r2SCAN+rVV10 predicts that a free-standing (100) film of 6 cation layers cut from polar orthorhombic (Pca21) Hf0.5Zr0.5O2 (polar axis c, Hf and Zr in alternate planes, at +3% biaxial strain, bare) (remark: the same calculation in HSE06 missed its lab check; it may have no barrier to the lower form; only metastable; the k-mesh can miss a band edge) has an ionisation energy (from the bulk band edge, polarization's positive face) of 8.15 eV and an ionisation energy (from the bulk band edge, polarization's negative face) of 7.66 eV. HSE06 on r2SCAN+rVV10 geometries gives a free-standing (010) film of 3 cation layers cut from monoclinic (P21/c) HfO2 (bare) (remark: not checked against measurements; it may have no barrier to the lower form; only metastable; the k-mesh can miss a band edge) an ionisation energy (mean of both faces) of 8.42 eV, an electron affinity (mean of both faces) of 3.47 eV and a calculated band gap (counting any surface states) of 5.0 eV. one-shot HSE06 on r2SCAN+rVV10 orbitals and geometries predicts that an isolated slab with 6 metal-atom layers built from bulk P21/c ZrO₂ in the (010) orientation (with 4 H2O taken up on each face per 27 Å² cell) (remark: this method missed its lab check; some molecules are loosely bound and turn easily; sensitive to the arrangement of H; the k-mesh can miss a band edge) has an ionisation energy (from the bulk band edge, mean of both faces) of 7.59 eV.